Simulation summary

At the r2SCAN meta-GGA level, Sn4Cu3U3 (I-43d) shows an EFG tensor eigenvalue V_zz for Cu of -0.69 ×10²¹ V/m², an electric field gradient asymmetry η at the copper nucleus of 0.52, a Cu quadrupolar coupling magnitude of 3.65 MHz, a highest Cu NQR frequency of 1.91 MHz, an EFG tensor eigenvalue V_zz for Sn of 2.94 ×10²¹ V/m² and an electric field gradient asymmetry η at the tin nucleus of 0.59.

According to r²SCAN+rVV10, ZrBaSeS2 (P4/mmm) has an EFG tensor eigenvalue V_zz for Ba of 1.24 ×10²¹ V/m², an electric field gradient asymmetry η at the barium nucleus of 0.00, a Ba quadrupolar coupling magnitude of 7.08 MHz, a highest Ba NQR frequency of 3.54 MHz, an EFG tensor eigenvalue V_zz for Zr of 5.19 ×10²¹ V/m² and an electric field gradient asymmetry η at the zirconium nucleus of 0.00.

According to r2SCAN meta-GGA, Mn5Nb4Hf (P4/mmm) has an EFG tensor eigenvalue V_zz for Hf of -4.18 ×10²¹ V/m², an electric field gradient asymmetry η at the hafnium nucleus of 0.00, a Hf quadrupolar coupling magnitude of 341 MHz and a highest Hf NQR frequency of 73.0 MHz.

At the r2SCAN meta-GGA level, Y3InN (P63/mmc) shows an EFG tensor eigenvalue V_zz for N of -1.86 ×10²¹ V/m², an electric field gradient asymmetry η at the nitrogen nucleus of 0.00, a N quadrupolar coupling magnitude of 0.921 MHz and a highest N NQR frequency of 0.690 MHz.

At the r²SCAN+rVV10 level, GdPSe2S2 (P-1) shows an EFG tensor eigenvalue V_zz for Gd of -7.57 ×10²¹ V/m², an electric field gradient asymmetry η at the gadolinium nucleus of 0.77, a Gd quadrupolar coupling magnitude of 232 MHz, a highest Gd NQR frequency of 127 MHz, an EFG tensor eigenvalue V_zz for P of -1.82 ×10²¹ V/m² and an electric field gradient asymmetry η at the phosphorus nucleus of 0.38.

At the r2SCAN meta-GGA level, GaIn2Ni2 (Immm) shows an EFG tensor eigenvalue V_zz for Ni of -3.10 ×10²¹ V/m², an electric field gradient asymmetry η at the nickel nucleus of 0.76, a Ni quadrupolar coupling magnitude of 12.2 MHz, a highest Ni NQR frequency of 6.64 MHz, an EFG tensor eigenvalue V_zz for In of 4.68 ×10²¹ V/m² and an electric field gradient asymmetry η at the indium nucleus of 0.98.

At the r2SCAN meta-GGA level, PtNi2Sb6 (P-31m) shows an EFG tensor eigenvalue V_zz for Ni of 0.61 ×10²¹ V/m², an electric field gradient asymmetry η at the nickel nucleus of 0.00, a Ni quadrupolar coupling magnitude of 2.41 MHz, a highest Ni NQR frequency of 1.20 MHz, an EFG tensor eigenvalue V_zz for Sb of 13.7 ×10²¹ V/m² and an electric field gradient asymmetry η at the antimony nucleus of 0.56.

According to r2SCAN meta-GGA, SnIrCa (P4/nmm) has an EFG tensor eigenvalue V_zz for Ca of -0.70 ×10²¹ V/m², an electric field gradient asymmetry η at the calcium nucleus of 0.00, a Ca quadrupolar coupling magnitude of 0.693 MHz, a highest Ca NQR frequency of 0.149 MHz, an EFG tensor eigenvalue V_zz for Sn of -3.98 ×10²¹ V/m² and an electric field gradient asymmetry η at the tin nucleus of 0.00.

According to r2SCAN meta-GGA, Ti2CN (P4/mmm) has an EFG tensor eigenvalue V_zz for C of -0.03 ×10²¹ V/m², an EFG tensor eigenvalue V_zz for N of -0.16 ×10²¹ V/m², an electric field gradient asymmetry η at the nitrogen nucleus of 0.00, a N quadrupolar coupling magnitude of 0.081 MHz and a highest N NQR frequency of 0.060 MHz.

According to r²SCAN+rVV10, C18H18OSi (P2_1) has an EFG tensor eigenvalue V_zz for Si of -1.19 ×10²¹ V/m², an electric field gradient asymmetry η at the silicon nucleus of 0.54, an EFG tensor eigenvalue V_zz for O of 17.1 ×10²¹ V/m², an electric field gradient asymmetry η at the oxygen nucleus of 0.70, an O quadrupolar coupling magnitude of 10.6 MHz and a highest O NQR frequency of 2.95 MHz.

At the r2SCAN meta-GGA level, Al2Y5Ge (I4/mcm) shows an EFG tensor eigenvalue V_zz for Al of -1.11 ×10²¹ V/m², an electric field gradient asymmetry η at the aluminum nucleus of 0.60, an Al quadrupolar coupling magnitude of 3.92 MHz, a highest Al NQR frequency of 1.11 MHz, an EFG tensor eigenvalue V_zz for Ge of 1.06 ×10²¹ V/m² and an electric field gradient asymmetry η at the germanium nucleus of 0.00.

According to r2SCAN meta-GGA, Pt6PdNi8 (C2/m) has an EFG tensor eigenvalue V_zz for Pd of 3.37 ×10²¹ V/m², an electric field gradient asymmetry η at the palladium nucleus of 0.18, a Pd quadrupolar coupling magnitude of 53.8 MHz and a highest Pd NQR frequency of 16.0 MHz.

At the r²SCAN+rVV10 level, leiteite (zinc metaarsenite) shows an EFG tensor eigenvalue V_zz for Zn of 2.80 ×10²¹ V/m², an electric field gradient asymmetry η at the zinc nucleus of 0.82, a Zn quadrupolar coupling magnitude of 8.25 MHz and a highest Zn NQR frequency of 2.25 MHz.

At the r2SCAN meta-GGA level, FeBe12 (I4/mmm) shows an EFG tensor eigenvalue V_zz for Fe of -2.51 ×10²¹ V/m² and an electric field gradient asymmetry η at the iron nucleus of 0.00.

At the r2SCAN meta-GGA level, MnP-type nickel germanide shows an EFG tensor eigenvalue V_zz for Ni of -1.57 ×10²¹ V/m², an electric field gradient asymmetry η at the nickel nucleus of 0.49, a Ni quadrupolar coupling magnitude of 6.13 MHz, a highest Ni NQR frequency of 3.19 MHz, an EFG tensor eigenvalue V_zz for Ge of 6.34 ×10²¹ V/m² and an electric field gradient asymmetry η at the germanium nucleus of 0.88.

At the r2SCAN meta-GGA level, Ru2ZrSc3 (P4/mmm) shows an EFG tensor eigenvalue V_zz for Zr of -1.16 ×10²¹ V/m², an electric field gradient asymmetry η at the zirconium nucleus of 0.00, a Zr quadrupolar coupling magnitude of 4.92 MHz, a highest Zr NQR frequency of 1.48 MHz, an EFG tensor eigenvalue V_zz for Ru of 2.72 ×10²¹ V/m² and an electric field gradient asymmetry η at the ruthenium nucleus of 0.00.

According to r2SCAN meta-GGA, In2Ni9Zr (R-3m) has an EFG tensor eigenvalue V_zz for Zr of 8.47 ×10²¹ V/m², an electric field gradient asymmetry η at the zirconium nucleus of 0.00, a Zr quadrupolar coupling magnitude of 36.0 MHz, a highest Zr NQR frequency of 10.8 MHz, an EFG tensor eigenvalue V_zz for In of 1.33 ×10²¹ V/m² and an electric field gradient asymmetry η at the indium nucleus of 0.00.

At the r²SCAN+rVV10 level, AgYBaTeSe2 (Cmcm) shows an EFG tensor eigenvalue V_zz for Ag of 2.84 ×10²¹ V/m², an electric field gradient asymmetry η at the silver nucleus of 0.44, an EFG tensor eigenvalue V_zz for Ba of -2.89 ×10²¹ V/m², an electric field gradient asymmetry η at the barium nucleus of 0.77, a Ba quadrupolar coupling magnitude of 16.5 MHz and a highest Ba NQR frequency of 9.03 MHz.

According to r2SCAN meta-GGA, ordered CaPd2Ga1.5Al0.5 (P-4m2) has an EFG tensor eigenvalue V_zz for Ca of 0.97 ×10²¹ V/m², an electric field gradient asymmetry η at the calcium nucleus of 0.30, a Ca quadrupolar coupling magnitude of 0.961 MHz, a highest Ca NQR frequency of 0.204 MHz, an EFG tensor eigenvalue V_zz for Al of -1.41 ×10²¹ V/m² and an electric field gradient asymmetry η at the aluminum nucleus of 0.00.

According to r2SCAN meta-GGA, AgPd6Zr (P4/mmm) has an EFG tensor eigenvalue V_zz for Zr of -3.19 ×10²¹ V/m², an electric field gradient asymmetry η at the zirconium nucleus of 0.00, a Zr quadrupolar coupling magnitude of 13.6 MHz, a highest Zr NQR frequency of 4.07 MHz, an EFG tensor eigenvalue V_zz for Ag of 1.31 ×10²¹ V/m² and an electric field gradient asymmetry η at the silver nucleus of 0.00.

At the r2SCAN meta-GGA level, Ga3AgMg2 (Pmm2) shows an EFG tensor eigenvalue V_zz for Ag of 7.56 ×10²¹ V/m² and an electric field gradient asymmetry η at the silver nucleus of 0.11.

According to r2SCAN meta-GGA, HfRaSi3O9 (P-6c2) has an EFG tensor eigenvalue V_zz for Si of 2.76 ×10²¹ V/m² and an electric field gradient asymmetry η at the silicon nucleus of 0.53.

At the r2SCAN meta-GGA level, ZnZrHf2 (P2/m) shows an EFG tensor eigenvalue V_zz for Zr of 3.29 ×10²¹ V/m², an electric field gradient asymmetry η at the zirconium nucleus of 0.84, a Zr quadrupolar coupling magnitude of 14.0 MHz, a highest Zr NQR frequency of 3.80 MHz, an EFG tensor eigenvalue V_zz for Zn of -0.84 ×10²¹ V/m² and an electric field gradient asymmetry η at the zinc nucleus of 0.89.

At the r2SCAN meta-GGA level, Sn2RhCa2 (C2/m) shows an EFG tensor eigenvalue V_zz for Rh of 4.26 ×10²¹ V/m² and an electric field gradient asymmetry η at the rhodium nucleus of 0.71.

According to r2SCAN meta-GGA, NbHf2C2 (C2/c) has an EFG tensor eigenvalue V_zz for Nb of -8.37 ×10²¹ V/m², an electric field gradient asymmetry η at the niobium nucleus of 0.66, a Nb quadrupolar coupling magnitude of 64.7 MHz, a highest Nb NQR frequency of 10.4 MHz, an EFG tensor eigenvalue V_zz for C of 0.33 ×10²¹ V/m² and an electric field gradient asymmetry η at the carbon nucleus of 0.48.

According to r²SCAN+rVV10, Re3TlSe4Cl2 (P-1) has an EFG tensor eigenvalue V_zz for Tl of -5.39 ×10²¹ V/m² and an electric field gradient asymmetry η at the thallium nucleus of 0.32.

According to r2SCAN meta-GGA, CaGa2Se4O12 (P-1) has an EFG tensor eigenvalue V_zz for Ca of 0.85 ×10²¹ V/m², an electric field gradient asymmetry η at the calcium nucleus of 0.61, a Ca quadrupolar coupling magnitude of 0.840 MHz and a highest Ca NQR frequency of 0.173 MHz.

According to r2SCAN meta-GGA, CrYC2 (P6_3/mmc) has an EFG tensor eigenvalue V_zz for Y of -3.24 ×10²¹ V/m², an electric field gradient asymmetry η at the yttrium nucleus of 0.00, an EFG tensor eigenvalue V_zz for Cr of -5.16 ×10²¹ V/m², an electric field gradient asymmetry η at the chromium nucleus of 0.25, a Cr quadrupolar coupling magnitude of 18.7 MHz and a highest Cr NQR frequency of 9.44 MHz.

According to r2SCAN meta-GGA, CaAg2TlF8 (P2/m) has an EFG tensor eigenvalue V_zz for Tl of -15.1 ×10²¹ V/m², an electric field gradient asymmetry η at the thallium nucleus of 0.99, an EFG tensor eigenvalue V_zz for Ag of 10.1 ×10²¹ V/m², an electric field gradient asymmetry η at the silver nucleus of 0.66, an EFG tensor eigenvalue V_zz for Ca of -1.14 ×10²¹ V/m² and an electric field gradient asymmetry η at the calcium nucleus of 0.55.

At the r2SCAN meta-GGA level, Pd2MgTe (P4/mmm) shows an EFG tensor eigenvalue V_zz for Mg of -1.58 ×10²¹ V/m², an electric field gradient asymmetry η at the magnesium nucleus of 0.00, a Mg quadrupolar coupling magnitude of 7.60 MHz, a highest Mg NQR frequency of 2.28 MHz, an EFG tensor eigenvalue V_zz for Pd of 3.88 ×10²¹ V/m² and an electric field gradient asymmetry η at the palladium nucleus of 0.00.

According to r2SCAN meta-GGA, Zr3MnCo7Ir (R3m) has an EFG tensor eigenvalue V_zz for Mn of 1.16 ×10²¹ V/m², an electric field gradient asymmetry η at the manganese nucleus of 0.00, a Mn quadrupolar coupling magnitude of 9.24 MHz and a highest Mn NQR frequency of 2.77 MHz.

At the r2SCAN meta-GGA level, Ru5Al4Si (P4/mmm) shows an EFG tensor eigenvalue V_zz for Si of -0.64 ×10²¹ V/m² and an electric field gradient asymmetry η at the silicon nucleus of 0.00.